Crystal, Space group, Case, Functional, Remark, Result
α-Al2O3, -, "chromium-for-aluminum substitution (CrAl), neutral, 3 unpaired electrons, 1e20 defects/cm³, averaged over directions", r2SCAN + T-matrix and Boltzmann transport, this method missed its lab check; leaves out scattering by the defect's spin or reorientation, κL reduction at 300 K 5.9 %; increase in thermal resistivity at 300 K 1.6 m K/kW
cubic GaAs, -, "lead-for-gallium substitution (PbGa), charge +1, no free-carrier scattering, 1e20 defects/cm³", r2SCAN + T-matrix and Boltzmann transport, this method missed its lab check on dopants that give free carriers; the defect's scattering is probably a little low, κL reduction at 300 K 44 %; increase in thermal resistivity at 300 K 18 m K/kW
cubic BP, -, "aluminum-for-boron substitution (AlB), neutral, 1e20 defects/cm³", HSE06 (partly with r2SCAN force constants) + T-matrix and Boltzmann transport, the same calculation in r2SCAN missed its lab check, κL reduction at 300 K 55 %; increase in thermal resistivity at 300 K 2.3 m K/kW
C, Fd-3m, "O on C's site, charge -2, no free-carrier scattering, 1e20 defects/cm³", HSE06 (partly with r2SCAN force constants) + T-matrix and Boltzmann transport, "the same calculation in r2SCAN missed its lab check on dopants that give free carriers; from a small supercell, whose images affect the defect strongly", κL reduction at 300 K 72 %; increase in thermal resistivity at 300 K 0.97 m K/kW
zinc-blende GaP, -, "magnesium-for-gallium substitution (MgGa), charge -1, no free-carrier scattering, 1e20 defects/cm³", HSE06 (partly with r2SCAN force constants) + T-matrix and Boltzmann transport, the same calculation in r2SCAN missed its lab check on dopants that give free carriers; the defect's scattering is probably a little low, κL reduction at 300 K 45 %; increase in thermal resistivity at 300 K 7.2 m K/kW
3C-SiC, F-43m, "yttrium-for-silicon substitution (YSi), charge -1, no free-carrier scattering, 1e20 defects/cm³", r2SCAN + T-matrix and Boltzmann transport, this method missed its lab check on dopants that give free carriers; the defect's scattering is probably a little low; may not be converged in the phonon mesh, κL reduction at 300 K 60 %; increase in thermal resistivity at 300 K 3.0 m K/kW
zinc-blende AlP, -, "zinc-for-aluminum substitution (ZnAl), charge -1, no free-carrier scattering, 1e20 defects/cm³", PBEsol (partly with r2SCAN force constants) + T-matrix and Boltzmann transport, the same calculation in r2SCAN missed its lab check on dopants that give free carriers; the defect's scattering is probably a little low, κL reduction at 300 K 42 %; increase in thermal resistivity at 300 K 8.6 m K/kW
ZnInGaO4, R3m, "V on In's site, ordered model, charge +2, no free-carrier scattering, 1e20 defects/cm³, averaged over directions", PBEsol (partly with r2SCAN force constants) + T-matrix and Boltzmann transport, "the same calculation in r2SCAN missed its lab check on dopants that give free carriers; the defect's scattering is probably a little low; the change in the bonds probably reaches beyond the atoms calculated; the real, disordered material conducts heat much less well; probably a little high, from the phonon mesh", κL reduction at 300 K 26 %; increase in thermal resistivity at 300 K 15 m K/kW
zinc-blende BN, -, "beryllium-for-boron substitution (BeB), charge -1, no free-carrier scattering, 1e20 defects/cm³", PBEsol (partly with r2SCAN force constants) + T-matrix and Boltzmann transport, the same calculation in r2SCAN missed its lab check on dopants that give free carriers; the defect's scattering is probably a little low, κL reduction at 300 K 14 %; increase in thermal resistivity at 300 K 0.19 m K/kW
zinc-blende InP, -, "cadmium-for-indium substitution (CdIn), charge -1, no free-carrier scattering, 1e20 defects/cm³", r2SCAN + T-matrix and Boltzmann transport, this method missed its lab check on dopants that give free carriers; the defect's scattering is probably a little low, κL reduction at 300 K 31 %; increase in thermal resistivity at 300 K 6.9 m K/kW
bixbyite In2O3, -, "phosphorus-for-oxygen substitution (PO), charge +5, P relaxed off the site, like an interstitial beside a vacancy, no free-carrier scattering, 1e20 defects/cm³", HSE06 (partly with r2SCAN force constants) + T-matrix and Boltzmann transport, "the same calculation in r2SCAN missed its lab check on dopants that give free carriers; the defect's scattering is probably a little low; may not be converged in the phonon mesh; rough, as an atom is too loosely held to be harmonic", κL reduction at 300 K 55 %; increase in thermal resistivity at 300 K 97 m K/kW
monoclinic Ga2O3, -, "tungsten-for-gallium substitution (WGa), octahedral Ga site, charge +3, no free-carrier scattering, 1e20 defects/cm³, averaged over directions", HSE06 (partly with r2SCAN force constants) + T-matrix and Boltzmann transport, "the same calculation in r2SCAN missed its lab check on dopants that give free carriers; the defect's scattering is probably a little low; the change in the bonds probably reaches beyond the atoms calculated; probably a little high, from the phonon mesh", κL reduction at 300 K 41 %; increase in thermal resistivity at 300 K 43 m K/kW
zinc-blende AlAs, F-43m, "carbon-for-arsenic substitution (CAs), charge -1, no free-carrier scattering, 1e20 defects/cm³", r2SCAN + T-matrix and Boltzmann transport, this method missed its lab check on dopants that give free carriers; the defect's scattering is probably a little low, κL reduction at 300 K 53 %; increase in thermal resistivity at 300 K 11 m K/kW
wurtzite GaN, P6_3mc, "copper at an interstitial site (Cu_i), charge +1, no free-carrier scattering, 1e20 defects/cm³, averaged over directions", HSE06 (partly with r2SCAN force constants) + T-matrix and Boltzmann transport, the same calculation in r2SCAN missed its lab check on dopants that give free carriers; the defect's scattering is probably a little low, κL reduction at 300 K 53 %; increase in thermal resistivity at 300 K 4.7 m K/kW
zinc-blende InAs, F-43m, "Y on In's site, neutral, 1e20 defects/cm³", PBEsol (partly with r2SCAN force constants) + T-matrix and Boltzmann transport, the same calculation in r2SCAN missed its lab check; the host's gap nearly or wholly closes in this functional, κL reduction at 300 K 46 %; increase in thermal resistivity at 300 K 41 m K/kW
zinc-blende BAs, -, "oxygen-for-arsenic substitution (OAs), charge +1, O relaxed off the site, no free-carrier scattering, 1e20 defects/cm³", r2SCAN + T-matrix and Boltzmann transport, this method missed its lab check on dopants that give free carriers, κL reduction at 300 K 93 %; increase in thermal resistivity at 300 K 9.2 m K/kW
zinc-blende GeSi, F-43m, "antimony-for-germanium substitution (SbGe), ordered model, charge +1, no free-carrier scattering, 1e20 defects/cm³", PBEsol (partly with r2SCAN force constants) + T-matrix and Boltzmann transport, "the same calculation in r2SCAN missed its lab check on dopants that give free carriers; the real, disordered material conducts heat much less well", κL reduction at 300 K 38 %; increase in thermal resistivity at 300 K 5.5 m K/kW
wurtzite ZnO, P6_3mc, "fluorine at an interstitial site (F_i), charge -1, no free-carrier scattering, 1e20 defects/cm³, averaged over directions", r2SCAN + T-matrix and Boltzmann transport, this method missed its lab check on dopants that give free carriers; the defect's scattering is probably a little low, κL reduction at 300 K 24 %; increase in thermal resistivity at 300 K 6.4 m K/kW
beta-Si3N4, P6_3/m, "hydrogen at an interstitial site (H_i), charge +1, no free-carrier scattering, 1e20 defects/cm³, averaged over directions", PBEsol (partly with r2SCAN force constants) + T-matrix and Boltzmann transport, the same calculation in r2SCAN missed its lab check on dopants that give free carriers; the defect's scattering is probably a little low; this method makes the pure crystal's conductivity far too high; a defect's relative effect may be much too large, κL reduction at 300 K 14 %
wurtzite InN, P6_3mc, "gallium-for-indium substitution (GaIn), neutral, 1e20 defects/cm³, averaged over directions", HSE06 (partly with r2SCAN force constants) + T-matrix and Boltzmann transport, the same calculation in r2SCAN missed its lab check, κL reduction at 300 K 36 %; increase in thermal resistivity at 300 K 4.3 m K/kW
w-AlN, -, "chlorine-for-nitrogen substitution (ClN), neutral, Cl relaxed off the site, 1e20 defects/cm³, averaged over directions", PBEsol (partly with r2SCAN force constants) + T-matrix and Boltzmann transport, the same calculation in r2SCAN missed its lab check; the change in the bonds probably reaches beyond the atoms calculated, κL reduction at 300 K 73 %; increase in thermal resistivity at 300 K 8.7 m K/kW
MgO, Fm-3m, "F on O's site, charge +1, no free-carrier scattering, 1e20 defects/cm³", PBEsol (partly with r2SCAN force constants) + T-matrix and Boltzmann transport, the same calculation in r2SCAN missed its lab check on dopants that give free carriers; the defect's scattering is probably a little low, κL reduction at 300 K 9.2 %; increase in thermal resistivity at 300 K 1.9 m K/kW
c-Si, -, "molybdenum at an interstitial site (Mo_i), neutral, 1e20 defects/cm³", PBEsol (partly with r2SCAN force constants) + T-matrix and Boltzmann transport, "the same calculation in r2SCAN missed its lab check; from a small supercell, whose images affect the defect strongly", κL reduction at 300 K 55 %; increase in thermal resistivity at 300 K 9.3 m K/kW
monoclinic HfO2, P21/c, "Sn on Hf's site, neutral, 1e20 defects/cm³, averaged over directions", r2SCAN + T-matrix and Boltzmann transport, this method missed its lab check; the host's anharmonic force constants fit less well than usual, κL reduction at 300 K 5.4 %; increase in thermal resistivity at 300 K 4.4 m K/kW